Simulation summary

formula, system, method, remark, length of the O–Si bond [Å], substrate–adsorbate bond distance d(O–Si) [Å]
(101) surface of α-cristobalite SiO₂ with a single-silanol density of 4.9 nm⁻², "surface O atom (bonded to Si, and to Si of the adsorbate; level with the adsorbate-free surface's top heavy atom) beside the adsorbed product of the step O-SiMe2(NMe2)* + N2H4 → O-SiMe2(NHNH2)* + HNMe2 (earlier: SiMe2(NMe2)2 binds at O-H and loses NMe2 as HNMe2), coverage = 0.61/nm2", r2SCAN+rVV10, the product may have lower forms, 1.60, 1.64